Simulation summary

## InZr3 (#139)
r2SCAN results
L* value: 80
CIE 1976 a* coordinate: -5
b* coordinate in CIELAB colour space: 5
C* (CIELAB color): 7

## Ag2ZnScF7 (Imm2)
r2SCAN results
volumetric mass density: 4.96 g/cm^3

## Cu2Fe3Pd4 (#12)
r2SCAN results
magnetic moment at the Cu site: 0.06 μB

## Ce2Rb3S6U (#12)
r2SCAN+rVV10 results
modulus of the Ce atomic spin moment with SO coupling: 1.01 μB
modulus of the U atomic spin moment with SO coupling: 2.41 μB

## LiMnO(PO4) (P-1)
r2SCAN+U results
hole effective mass at 2 degrees from the crystallographic c direction: 1.4 m₀
hole effective mass at 25° from [110]: 21 m₀

## Bi4Cu3O14V2 (#2)
r2SCAN results
mean Bader charge on bismuth atoms: 2.00 e
mean Bader charge on copper atoms: 1.19 e
mean Bader charge on vanadium atoms: 2.23 e
mean Bader charge on oxygen atoms: -1.14 e

## MgNiZn (#107)
r2SCAN results
V_zz(Mg): 0.04 ×10²¹ V/m²
Mg-site field-gradient asymmetry parameter: 0.00
absolute value of the nuclear quadrupole coupling constant of magnesium: 0.216 MHz
maximum magnesium nuclear quadrupole resonance (NQR) frequency: 0.065 MHz
V_zz(Ni): 0.24 ×10²¹ V/m²
Ni-site field-gradient asymmetry parameter: 0.00

## C30H44N2O4 (#2)
r2SCAN+rVV10 results
calculated bandgap energy: 2.25 eV

## GaNb2V3 (#166)
r2SCAN results
interband contribution to ε_2 at 0.5 eV: 140
interband contribution to ε_2 at 0.75 eV: 64
interband contribution to ε_2 at 1 eV: 39
interband contribution to ε_2 at 1.25 eV: 32
interband contribution to ε_2 at 1.5 eV: 32
interband contribution to ε_2 at 2 eV: 30

## F2O4RbSSb (#33)
r2SCAN results
avg. Bader vol. (Rb): 26.2 Å³
avg. Bader vol. (Sb): 18.8 Å³
avg. Bader vol. (S): 3.6 Å³
avg. Bader vol. (O): 16.4 Å³
avg. Bader vol. (F): 15.6 Å³

## Rb3NpS4 (P2/c)
r2SCAN+rVV10 results
modulus of the Np atomic spin moment with SO coupling: 2.22 μB
modulus of the S atomic spin moment with SO coupling: 0.12 μB

## CaCl6MnTl2 (#148)
r2SCAN+U+rVV10 shifted to the HSE06 gap results
ordinary refractive index at 589 nm: 1.94
n (E ∥ c, λ = 589 nm): 1.92